With DFT (PBEsol), we obtain for ordered Ta-for-W substitution (1 per 16 W sites) in W (Im-3m, #229) (neutral W15Ta cell of symmetry Pm-3m, in tension along [100], other stresses relaxed) (remark: not checked against measurements; earlier instabilities weren't tested; too small to tell from the k-mesh's error) a Δσ_ideal/σ_ideal(pure host) of 1.4 %.